Computed values

compound & case & functional & remark & ionization energy [eV] \\
\hline
HfSn$_{2}$Se$_{6}$ & atomically thin sheet, in-plane ε$_{xx}$ = ε$_{yy}$ = +0.75% & revPBE & - & 5.70 \\
Hg$_{3}$AsSe$_{4}$I & atomically thin sheet, in-plane ε$_{xx}$ = ε$_{yy}$ = +1% & HSE06@PBE & doubtful & 6.26 \\
MoSeTe & atomically thin sheet & r2SCAN & doubtful & 4.83 \\
GeSe & atomically thin sheet, in-plane ε$_{xx}$ = ε$_{yy}$ = +3.2% & PBEsol & - & 4.80 \\